First-principles data

* SrCaAuAg, (110) film, roughly 8 Å in thickness, outermost Ag sites occupied by Hg: rev-vdW-DF2 average DOS within approximately ±0.2 eV of the Fermi level 0.833 states/eV per atom
* ZnCr2SnO6 (R3), neutral O vacancy (site 1 of 2), 40-atom cell: r2SCAN meta-GGA total spin magnetic moment of the cell 24 μB, maximum site-projected spin moment 2.640 μB
* SrPtAl6 (P4/mmm): r2SCAN-L (remark: doubtful) average DOS within approximately ±0.4 eV of the Fermi level 0.271 states/eV per atom
* Au8Ge (I4/mmm): PET-OMat-S (machine-learned potential) E_form 0.02 eV atom⁻¹
* Ta2Rh3 (Fdd2), (100) surface, 9.4 Å film: vdW-DF-cx average DOS within approximately ±0.2 eV of the Fermi level 0.930 states/eV per atom
* TiCo8 (I4/mmm), (101) surface, 9.5 Å film: PET-OMat-S (machine-learned potential) surface energy per unit area 2.56 J/m^2
* beta-magnesium molybdate, palladium at the magnesium position (site 1 of 2), 1/4 substitution: PBEsol+SOC total spin magnetic moment of the cell 1.989 μB, maximum site-projected spin moment 1.237 μB, largest orbital moment magnitude on any atom 0.190 μB
* Y4Fe4InGa (C2/m): PET-OMat-S (machine-learned potential) modulus of rigidity (Hill average) 34.41 GPa, Hill Young's modulus E_H 89.86 GPa, largest normal-mode wavenumber at the simulation cell's Brillouin-zone center 340.7 1/cm, ΔE_mix vs. Cmmm Y2Fe2In and Cmmm Y2Fe2Ga 6.903 meV/atom, Poisson's ratio (Hill) 0.306, longitudinal sound velocity v_l (polycrystalline) 4.438 km/s
* ZrNiSi (P4/nmm), aluminum at the nickel position, 1/8 substitution: BLYP average DOS within approximately ±0.4 eV of the Fermi level 0.558 states/eV per atom
* Hf2SnS6 (P-31m): DFT-LDA hole effective mass (harmonic mean over directions) 0.842 m_e
* H2Cd2O3, neutral oxygen vacancy defect (6-fold site) in a sheet, 28-atom host supercell: r2SCAN+D4 electron affinity (EA) 1.47 eV
* Y2Ni2O7 (Fd-3m), neutral oxygen self-interstitial, 44-atom host supercell: PBEsol0 calculated maximum bandgap in the neighbourhood of the Fermi energy 2.359 eV, calculated energy gap between occupied and unoccupied states 2.359 eV
* Fr2HCl (R-3m): r2SCAN+SOC (remark: doubtful) hole effective mass (harmonic mean over directions) 3.499 m_e
* NaHF2 (sodium bifluoride) (Pnnm), mercury at the sodium position, 1/8 substitution: SCAN+rVV10 total spin magnetic moment of the cell 1 μB, maximum site-projected spin moment 0.500 μB
* Pb3CdSnTe5 (Cm): PET-OMat-S (machine-learned potential) frequency of the lowest Γ-point optical mode (negative values denote imaginary frequencies) 14.30 1/cm
* NiAs-type niobium monosulfide, (10-10) facet, thickness t = 16.9 Å: HSE12s (remark: doubtful: it includes the strain energy of another functional's geometry) surface energy per unit area 0.82 J/m^2
* HfSnSe2Te2 (P3m1), bromine at the tellurium position (next to 3 Hf), 1/8 substitution: rev-vdW-DF2 average DOS within approximately ±0.4 eV of the Fermi level 0.405 states/eV per atom
* Li2Tl (Cmcm), indium at the thallium position, 1/12 substitution: DFT (PBEsol) average DOS within approximately ±0.4 eV of the Fermi level 0.289 states/eV per atom
* In2PAs (P4/mmm), (110) surface, 8.3 Å film: HSE06 hybrid DFT average DOS within approximately ±0.2 eV of the Fermi level 0.474 states/eV per atom
* MgSc2Au4In (R-3m), (11-20) facet, thickness t = 4.7 Å: HSE06 hybrid DFT calculated band-gap energy 0.00 eV
* BaIn2Po4 (I422): HSE06 hybrid DFT calculated band-gap energy 0.89 eV
* WIr2Ga (P4/mmm), (1 1 0) facet, thickness t = 10.0 Å: HSEsol+SOC (remark: doubtful: it includes the strain energy of another functional's geometry) surface energy per unit area 3.06 J/m^2
* LaZnPO (P4/nmm), (1 0 0) facet, thickness t = 8.0 Å: BEEF-vdW calculated E_g (direct) 1.327 eV; vs experiment: bulk LaZnPO (P4/nmm): band gap = 1.5 eV (approximate)
* Zr8Cu (I4/mmm): PET-MAD-S 1.6 (machine-learned potential) (remark: doubtful: it relaxed to a cell whose proportions differ from the given one's by over 8%) bulk modulus K 81 GPa
* Ba2CaS3 (P-3m1), phosphorus at the sulfur position (next to 3 Ba and 3 Ca), 1/12 substitution: B3LYP calculated energy gap between occupied and unoccupied states 1.554 eV, total spin magnetic moment of the cell 1 μB, maximum site-projected spin moment 0.323 μB
* MgCd2Zn5O8 (Pm): optB88-vdW calculated maximum bandgap in the neighbourhood of the Fermi energy 0.423 eV, calculated energy gap between occupied and unoccupied states 0.423 eV
* Ti2VCN2 (I4/mmm), (0 0 1) facet, thickness t = 12.7 Å: DFT-LDA calculated band-gap energy 0.00 eV
* Fe2Al (I41/amd): DFT-LDA magnetic moment 1.38 μ_B/atom
* CaMg4Ge3 (P4/mmm): revTPSS average DOS within approximately ±0.4 eV of the Fermi level 0.210 states/eV per atom
* Ti2OF5 (Imm2), Nb substituting for Ti, 1 in 8: r2SCAN meta-GGA average DOS within approximately ±0.4 eV of the Fermi level 0.330 states/eV per atom, spin polarisation in the vicinity of the Fermi level 93.99 %, total spin magnetic moment of the cell 5 μB, maximum site-projected spin moment 0.615 μB
* MnFeCo2 (I-4m2): DFT (PBEsol) (remark: doubtful) a-axis lattice constant 3.465 Å, unit cell dimension c 6.977 Å
* Sr6IrRhC6P4N2 (Pm): r2SCAN meta-GGA bulk modulus K 34 GPa